DFT results

Crystal & Space group & Functional & Remark & Energy of mixing ΔE_mix (reference states: SrTa2O6 and SrTa2S6, both in space group P-31m) [meV atom⁻¹] \\
\hline
SrTa2S4O2 & No. 5 & HSE06 & doubtful: the cell and its end members may not have kept one structure & 0.286 \\